DFT results

Crystal	Space group	Case	Functional	Remark	Result	experiment
LiAu6Cd	P4/mmm, tetragonal	-	SevenNet-0 (machine-learned potential)	-	volume per atom 17.8 Å^3/atom	-
SrAgSF	P4/nmm	-1.2% uniaxial strain along [001]	HSE06@PBE	-	calculated energy band gap 2.40 eV	-
Ba2OCl2	Ibam, orthorhombic	-	DFT-r2SCAN	-	volume per atom 29.1 Å^3/atom	-
In5GaTe6	-	isolated sheet	DFT-PBE	-	valence band maximum below the vacuum level 5.43 eV	-
Ta4VCN4	Cm, monoclinic	-	PET-MAD-S 1.6 (machine-learned potential)	-	incompressibility 284 GPa	-
defect chalcopyrite zinc gallium telluride	I-4, tetragonal	-	DFT-PBEsol	doubtful	mean clamped-ion dielectric constant 11.09; orientationally averaged refractive index in the long-wavelength limit 3.330	-
CaTlGaN2	Cm, monoclinic	-	SCAN	-	calculated energy band gap 0.89 eV	-
Co2IrNiAs2	P-62m, hexagonal	(0001) biaxial strain, ε = -1%	DFT-PBE	-	highest spin moment of any atom 0.528 Bohr magnetons; strain-induced change in total energy 1.141 meV per atom; mean in-plane normal stress in the tension-positive convention -1.114 GPa	-
PtCoNiPdSi8	R3m	-	PET-OMat-S (machine-learned potential)	without LO-TO splitting	highest-frequency Γ mode without LO–TO splitting 391 cm^-1	-
NaCl-type cesium fluoride	-	(001) biaxial strain, ε = +4.5%	DFT (LDA)	-	static dielectric constant 14.2	unstrained CsF (NaCl structure, Fm-3m): static permittivity 8.08 (300 K)
Al4PSbAs2	I-4, tetragonal	(001) biaxial strain, ε = +0.8%	PBE0	-	calculated direct band gap 2.412 eV	-
Fe2IrPd	P4/mmm, tetragonal	(001) biaxial strain, ε = -0.8%	DFT-r2SCAN	-	magnetic moment per atom 0.00 μB/atom	-
Ru2IrNi	P3m1	-	DFT-PBE	-	volume per atom 13.4 Å^3/atom	-
VSnSe3S	-	isolated sheet, in-plane ε_xx = ε_yy = -1.6%	DFT-PBE	-	magnetic moment per atom 0.15 μB/atom	-
MoFeGa	I4mm, tetragonal	+3.6% strain along the [001] axis, no transverse cell relaxation	AM05	doubtful	calculated energy band gap 0.00 eV	-
SiGe	P-6m2, hexagonal	uniaxial [11-20] strain of +2%	DFT (LDA)	doubtful: the gap is so narrow that the bands may be crossed or inverted	calculated energy band gap 0.02 eV	Si0.5Ge0.5 (alloy, amorphous): optical gap 1.45 eV (film, hydrogenated a-Si,Ge:H, about 50 at.% Ge, glow discharge, Tauc plot)
Co4Rh3Al7	P3m1, trigonal	-	SevenNet-l3i5 (machine-learned potential)	-	volume per atom 13.9 Å^3/atom	-
Ga2AlP2Sb	P3m1, trigonal	-	PET-OMAD-S (machine-learned potential)	-	E_f -0.29 eV atom⁻¹	-
Cu2In2Se3S	C2	+0.8% uniaxial strain along [010]	SevenNet-l3i5+D3(BJ) (machine-learned potential)	-	strain-induced change in total energy 0.147 meV per atom; longitudinal stress in uniaxial tension (+) or compression (−) 0.247 GPa	-
Ag	Fm-3m	-	DFT-PBE	-	D(E) averaged from about 0.2 eV below to about 0.2 eV above E_F 0.275 states/eV per atom; mean carrier speed at the Fermi energy 13.90 10⁵ m/s; Voigt–Reuss–Hill shear modulus 27.08 GPa; VRH-averaged elastic modulus E 73.94 GPa; elastic stiffness constant C11 110.8 GPa; elastic stiffness constant C12 81.66 GPa	shear modulus 29 GPa (fcc), Young's modulus 81 GPa (fcc, 293 K), C11 122 GPa (cubic, single crystal, 298 K, adiabatic), C12 93.7 GPa (single crystal, 298 K)
VMoC	I-4m2, tetragonal	-	PET-OMat-S (machine-learned potential)	-	Voigt–Reuss–Hill shear modulus 104.8 GPa; VRH-averaged elastic modulus E 270.3 GPa; elastic stiffness constant C11 469.7 GPa; elastic stiffness constant C12 154.3 GPa; elastic stiffness constant C13 131.2 GPa; elastic stiffness constant C33 252.2 GPa	-
In2Al2Sb3As	R3m, rhombohedral	in the unit cell of Ga2Al2Sb3As	DFT-PBE	-	calculated energy band gap 0.00 eV	-
W3Mo	P2/m	-0.75% uniaxial strain along [100]	SevenNet-l3i5 (machine-learned potential)	-	strain-induced change in total energy 0.650 meV per atom; longitudinal stress in uniaxial tension (+) or compression (−) -1.720 GPa	-
InAlSb2	P3m1, trigonal	in the unit cell of GaAlSb2	PET-OMat-S (machine-learned potential)	-	lowest Γ-point phonon frequency excluding acoustic modes (imaginary reported as negative) 18.89 cm^-1	-